Computed values

At the r2SCAN level, InTiZr2O [P4/mmm] shows an electric field gradient (EFG) V_zz at zirconium nuclei of -1.30 ×10²¹ V/m², an electric field gradient asymmetry η at the zirconium nucleus of 0.01, a magnitude of e²qQ/h at the Zr site of 5.55 MHz, a position of the highest-frequency peak in the zirconium NQR spectrum of 1.67 MHz, an electric field gradient (EFG) V_zz at titanium nuclei of -4.15 ×10²¹ V/m² and an electric field gradient asymmetry η at the titanium nucleus of 0.00.
At the r2SCAN+rVV10 level, V2TaTe6 [C2/m] shows an electric field gradient (EFG) V_zz at tantalum nuclei of -19.9 ×10²¹ V/m², an electric field gradient asymmetry η at the tantalum nucleus of 0.18, a magnitude of e²qQ/h at the Ta site of 1529 MHz, a position of the highest-frequency peak in the tantalum NQR spectrum of 327 MHz, an electric field gradient (EFG) V_zz at vanadium nuclei of 3.92 ×10²¹ V/m² and an electric field gradient asymmetry η at the vanadium nucleus of 0.55.